{"compound": "monoclinic CuO", "space_group": "C2/c", "method": "r²SCAN+U", "formation energy [eV/atom]": -0.81, "measured": "formation enthalpy -37.1 kcal/mol, or -0.804 eV/atom (298 K)"}
{"compound": "GaHfSbO6", "space_group": "P21212", "method": "r²SCAN+rVV10", "volume [Å³/atom]": 11.0}
{"compound": "fluorite-type PtGa2", "space_group": "Fm-3m", "method": "r2SCAN", "bulk modulus [GPa]": 135}
{"compound": "Cr3O5", "space_group": "C2/c", "method": "HSE06", "calculated least direct gap [eV]": 1.41, "density [g/cm³]": 5.02}